crystal  case  theory  remark  result
interfacial Si dangling bond (O₂Si back-bonds) at the Si(110)/SiO$_{2}$ interface  1.4 Å into the amorphous SiO2 from interface 1, total charge 0, reaction: Si• + H2O → Si-OH + H  LC-ωPBE  one path at one site in one model; the released atom ends up bonded, not free; an end point may not be fully relaxed; more than one step, with one saddle converged; the path dips below its start; not checked against measurements  forward activation energy 0.63 eV
•Si≡C3 defect near the Al$_{2}$O$_{3}$/4H-SiC(0001) interface  0.9 Å into the 4H-SiC from interface 1, the Si face, (0001), of 4H-SiC against Al2O3, total charge 0, reaction: Si• + H2 → Si-H + H  hybrid DFT (HSE06)  one path at one site in one model; a doubtful saddle; no saddle lies above both ends; this method missed its lab check  forward activation energy 0.26 eV
normal O site near the interface of an amorphous HfO$_{2}$ film on amorphous In$_{3}$GaZn$_{2}$O$_{8}$  4.0 Å into the amorphous In3GaZn2O8 from interface 1, total charge +1, reaction: O-H → H on another O, sought towards the channel's middle  DFT (r2SCAN)  one path at one site in one model; not checked against measurements  forward activation energy 0.22 eV
dangling bond on a germanium atom with two Ge and one O nearest neighbors, in the vicinity of the Al$_{2}$O$_{3}$/Ge(001) interface  0.3 Å into the Ge from interface 2, the lower (001) face of Ge against Al2O3, total charge 0, reaction: Ge-H → bare Ge + H in a nearby bond  HISS  one path at one site in one model; not checked against measurements  forward activation energy 2.22 eV; E$_{TS}$ − E$_{FS}$ 0.48 eV; total-energy change from initial to final state 1.75 eV
an O vacancy near the interface of amorphous Al2O3 on amorphous In3GaZn2O8  1.7 Å into the amorphous In3GaZn2O8 from interface 2, total charge 0, reaction: the O vacancy + H2 → 2 H on its cations  RPBE  one path at one site in one model; an end point may not be fully relaxed; not checked against measurements  forward activation energy 1.40 eV; E$_{TS}$ − E$_{FS}$ 1.03 eV; total-energy change from initial to final state 0.36 eV
regular Si-O bond near the interface of HfO2/SiO2 on Si0.75Ge0.25(001) strained to Si  0.5 Å into the amorphous SiO2 from interface 1, the upper (001) face of Si0.75Ge0.25 against SiO2, total charge 0, reaction: Si-O + H2O → Si-OH + H-O  hybrid DFT (HSE06)  one path at one site in one model; may include a change elsewhere in the stack; not checked against measurements  forward activation energy 2.71 eV
oxygen vacancy near the a-Al$_{2}$O$_{3}$/a-InGa$_{3}$Zn$_{2}$O$_{8}$ interface  6.7 Å into the amorphous InGa3Zn2O8 from interface 2, total charge 0, reaction: the O vacancy + H2 → 2 H on its cations  HISS  one path at one site in one model; not checked against measurements  forward activation energy 1.30 eV; E$_{TS}$ − E$_{FS}$ 0.95 eV; total-energy change from initial to final state 0.35 eV
regular hafnium-oxygen bond near the interface of amorphous HfO$_{2}$ on amorphous In$_{2}$O$_{3}$  2.0 Å into the amorphous HfO2 from interface 1, total charge 0, reaction: Hf-O + H2O → Hf-OH + H-O  RPBE  one path at one site in one model; the bonds that change differ from those named; may include a change elsewhere in the stack; not checked against measurements  forward activation energy 1.08 eV; E$_{TS}$ − E$_{FS}$ 1.33 eV; total-energy change from initial to final state -0.25 eV
oxygen vacancy near the a-HfO$_{2}$/a-InGaZn$_{4}$O$_{7}$ interface  0.1 Å into the amorphous InGaZn4O7 from interface 2, total charge +2, reaction: H in the O vacancy + H on a nearby anion → the vacancy + H2  DFT (r2SCAN)  one path at one site in one model; not checked against measurements  forward activation energy 0.92 eV; E$_{TS}$ − E$_{FS}$ 0.08 eV; total-energy change from initial to final state 0.84 eV
three-Ga-backed N dangling-bond trap near the Al2O3-on-GaN(0001) interface  1.1 Å into the GaN from interface 2, the N face, (000-1), of GaN against Al2O3, total charge 0, reaction: N• + H2 → N-H + H  RPBE  one path at one site in one model; the start was held apart, and is no minimum; the released atom ends up bonded, not free; a doubtful saddle; no saddle lies above both ends; not checked against measurements  forward activation energy 0.00 eV
oxygen vacancy near the a-HfO$_{2}$/a-SiO$_{2}$ interface  2.7 Å into the amorphous HfO2 from interface 1, total charge 0, reaction: the O vacancy + H2 → 2 H on its cations  RPBE  one path at one site in one model; not checked against measurements  forward activation energy 0.19 eV; E$_{TS}$ − E$_{FS}$ 2.42 eV; total-energy change from initial to final state -2.24 eV
N-Si2Al dangling bond near the polar Al$_{0.25}$Ga$_{0.75}$N/Si$_{3}$N$_{4}$ interfaces  1.2 Å into the amorphous Si3N4 from interface 1, the metal face, (0001), of Al0.25Ga0.75N against Si3N4, total charge 0, reaction: N• + H2 → N-H + H  DFT (r2SCAN)  one path at one site in one model; the released atom ends up bonded, not free; an end point may not be fully relaxed; the start is hardly a minimum; not checked against measurements  forward activation energy 0.01 eV; total-energy change from initial to final state -0.57 eV